Calculated properties

CsScSe<sub>5</sub>U (space group Cmcm, no. 63); HSE06; calculated bandgap 2.06 eV
Br<sub>3</sub>IrLa<sub>3</sub> (space group I4<sub>1</sub>32, no. 214); r²SCAN+rVV10; modulus of elasticity in shear 8.2 GPa; Young's modulus 22.8 GPa; Poisson ratio 0.38; ρ 6.34 g/cm3; inverse volume compressibility 32.9 GPa; universal anisotropy index A^U 1.3
MgZrIrPt (space group F-43m); r2SCAN; average Bader volume of Mg 5.2 Å^3; average Bader volume of Zr 12.2 Å^3; average Bader volume of Ir 25.3 Å^3; average Bader volume of Pt 24.5 Å^3
Ca<sub>3</sub>Cl<sub>2</sub>S<sub>2</sub> (space group C2/m, no. 12); HSE06; calculated bandgap 4.30 eV
Br<sub>14</sub>Cs<sub>6</sub>Fe<sub>3</sub> (space group P1, no. 1); r²SCAN+U+rVV10; electron band mass 13.00 m_e
Cl<sub>6</sub>Cs<sub>2</sub>GaV (space group Fm-3m, no. 225); r²SCAN+U+rVV10; electron density-of-states effective mass 13 m_e; effective conduction band density of states (300 K) 1.1e+21 cm^-3; energy separation to the next conduction band of the same spin 1.14 eV; m<sub>h</sub> 0.64 m_e; density of states effective mass of holes 1.3 m_e; effective density of states in the valence band at 300 K 3.6e+19 cm^-3
Ba5Sb2AsO (space group Cmc21); r²SCAN+rVV10; magnetic moment per atom 0.00 μ_B/atom
Bi<sub>2</sub>CuTi<sub>8</sub> (space group C2/m, no. 12); r2SCAN; Drude plasma energy ħΩ_p 1.47 eV; root-mean-square Fermi velocity 1.45 ×10⁵ m/s; figure of merit ρ<sub>0λ</sub> 35.8 ×10⁻¹⁶ Ω m²; minimum plasma frequency 1.21 eV; largest intraband plasma frequency 1.61 eV; ρ<sub>0λ</sub> along the best axis 30.3 ×10⁻¹⁶ Ω m²
CuLaS<sub>3</sub>Sn (space group Cmcm, no. 63); r2SCAN; electron band mass 1.10 m_e
CCaFe<sub>2</sub>Ga<sub>2</sub> (space group P4/mmm, no. 123); r2SCAN; bare conduction-electron plasma energy E<sub>p</sub> 2.56 eV; ħω of the lowest plasmon 15.31 eV; fraction of incident sunlight absorbed by an opaque specimen 47 %; light transmittance τ<sub>v</sub> of a 10 nm layer 30 %; average interband ε₂ between 800 and 2500 nm 33
CoFe<sub>2</sub>Ni<sub>3</sub> (space group Cmmm, no. 65); r2SCAN (remark: metallic, and in good metals electrons carry most of the heat); bulk-to-shear modulus ratio 2.24; longitudinal wave velocity 6.08 km/s; shear sound velocity 3.22 km/s; mean sound velocity v<sub>m</sub> 3.60 km/s; Debye temperature θ<sub>D</sub> 481 K; glass limit of κ<sub>lat</sub> 1.4 W/(m K)
YHf2F11 (space group Ibam); r2SCAN; electric field gradient V<sub>zz</sub> at Y 5.87 ×10²¹ V/m²; η of the EFG at Y 0.24; electric field gradient V<sub>zz</sub> at Hf -14.9 ×10²¹ V/m²; η of the EFG at Hf 0.25; abs(C<sub>Q</sub>) for Hf 1211 MHz; highest-frequency Hf NQR line 258 MHz
O<sub>12</sub>PoRb<sub>2</sub>Te<sub>3</sub> (space group R-3m, no. 166); r²SCAN shifted to the HSE06 gap; direct absorption onset at α = 1 μm⁻¹ 3.23 eV; calculated absorption threshold measured from the band-gap energy 0.12 eV; direct absorption onset at α = 10 μm⁻¹ 3.59 eV; α at 589 nm (direct transitions only) 0.00 per μm; maximum theoretical PV efficiency for a 0.5-micrometer-thick absorber (direct absorption only) 2.5 %
BiSe2 (space group C2/m); r²SCAN+rVV10; hydrostatic pressure coefficient of the energy gap -82.1 meV/GPa; calculated band gap volume deformation potential 2.35 eV; calculated direct band gap deformation potential ∂E<sub>g</sub>,dir/∂ln V 3.31 eV; inverse volume compressibility 28.7 GPa
Ca<sub>2</sub>Cu<sub>9</sub>Y (space group P6<sub>3</sub>/mmc, no. 194); r2SCAN; σ<sub>abs</sub>/V for a small spherical nanoparticle in water at λ = 400–700 nm 28 μm²/μm³; σ<sub>abs</sub>/V for a small spherical nanoparticle in water at λ = 700–1350 nm 3.5 μm²/μm³
LaCo2GeP (space group I4mm); r2SCAN; occupation n_4s per Ge atom 1.4; E<sub>F</sub>-referenced center of mass of the occupied Ge 4s partial DOS -9.15 eV; occupation n_4p per Ge atom 2.9; E<sub>F</sub>-referenced center of mass of the occupied Ge 4p partial DOS -3.33 eV; occupation n_3p per P atom 3.7; E<sub>F</sub>-referenced center of mass of the occupied P 3p partial DOS -4.44 eV